Computed values

1. BaScAuTe3 (P21/m): r2SCAN hole effective mass (harmonic mean over directions) 0.341 m_e
2. AgCu2InS4 (I-42m): r2SCAN calculated energy gap 0.00 eV
3. LuScGa4S8 (C2/m): PBEsol (remark: without LO-TO splitting) highest optical phonon frequency at Γ 337 cm^-1
4. AgZn3InS5 (P1), at 2 GPa: PBEsol mean atomic volume 20.4 Å^3/atom
5. FePTe (P21/c): HSE06 mean atomic volume 16.3 Å^3/atom
6. SrCuGe (P63/mmc): HSE03 calculated energy gap 0.00 eV
7. TiNbW2N4 (Pmm2): optPBE-vdW (remark: doubtful: it includes the strain energy of another functional's geometry) formation energy per atom -0.90 eV atom⁻¹
8. ordered Ga0.5Al0.5P0.75As0.25 (R3m): PBEsol calculated energy gap 1.28 eV
9. kesterite copper zinc germanium sulfide, biaxially strained by +3% in the (110) plane: r2SCAN (remark: without LO-TO splitting) highest optical phonon frequency at Γ 353 cm^-1
10. CdPb2S3 (Immm), biaxially strained by +1.6% in the (001) plane, cell otherwise fixed: GW (G0W0@r2SCAN) calculated energy gap 1.35 eV
11. ScFeO3 (Amm2): r2SCAN (remark: not the ground state; without LO-TO splitting) highest optical phonon frequency at Γ 691 cm^-1
12. MgHg5Se4Te2 (P3m1), +2% biaxial strain in the (0001) plane: LC-ωPBE calculated E_g (direct) 4.191 eV, strain energy per atom 7.347 meV atom⁻¹, half-trace of the in-plane stress tensor (compression negative) 1.992 GPa
13. magnesium boron nitride (Mg3BN3) (P63/m): r2SCAN (remark: doubtful) κ_L,c(300 K) 13.86 W m-1 K-1
14. Ba2Ag5BiSe5S (Cm): PBEsol formation energy per atom -0.72 eV atom⁻¹
15. KIrS2 (R3m), -1.5% axial strain in the [0001] direction: SOGGA11-X calculated E_g (direct) 4.518 eV, strain energy per atom 1.319 meV atom⁻¹, longitudinal stress in uniaxial tension (+) or compression (−) -1.482 GPa
16. Ga7P3As3Sb (R3m), +1.2% axial strain in the [0001] direction: MACE-MPA-0 (machine-learned potential) strain energy per atom 1.175 meV atom⁻¹, longitudinal stress in uniaxial tension (+) or compression (−) 1.349 GPa